InGaZnO4 (amorphous), O atom (bonded to 1 In and 2 Ga; 3.72 Å from the defect) at an O vacancy (charge 0; the missing O was bonded to 1 In, 2 Ga and 1 Zn; nearest metals In at 1.6 Å, Zn at 2.0 Å, Ga at 2.3 Å, Ga at 2.5 Å and Ga at 2.8 Å)
functional: r²SCAN
remark: such values missed their lab check; a learned potential made the glass
quadrupole coupling C_Q of ¹⁷O: 5.98 MHz
field-gradient asymmetry η: 0.24

gaseous HfF2(NMe2)2⁻, doublet, anion of: bis(dimethylamido)difluorohafnium
functional: ωB97X-D3(BJ)
remark: the ion is at best metastable
Hirshfeld charge on the Hf atom: 0.40 e
Hirshfeld charge on each F atom: -0.32 e
Hirshfeld charge on each dimethylamido ligand: -0.38 e
Hirshfeld spin population on the Hf atom: 0.90
Hirshfeld spin population on each F atom: 0.02
Hirshfeld spin population on each dimethylamido ligand: 0.04